1. rhombohedral lanthanum aluminium oxide [R-3c], O-site Si (Si_O): DD-RSH-CAM dNN(Si–O) at q = +6 1.59 Å, Δr(Si) from the lattice site, q = +6 2.18 Å, dNN(Si–O) at q = +4 1.79 Å, Δr(Si) from the lattice site, q = +4 0.80 Å, dNN(Si–O) at q = +2 1.72 Å, Δr(Si) from the lattice site, q = +2 0.55 Å